{"formula": "α-PbO2-type TiO2 with 4 Sn substituted for Ti per 8 formula units", "case": "one special quasirandom structure, stress-free, space group P1", "xc": "r²SCAN+rVV10", "remark": "not checked against measurements; the α-PbO2-type cell's phonons weren't tested", "mean distance between titanium and its coordinating neighbours [Å]": 1.952, "effective coordination number (ECN) of titanium": 5.6, "mean distance between tin and its coordinating neighbours [Å]": 2.054, "effective coordination number (ECN) of tin": 5.9}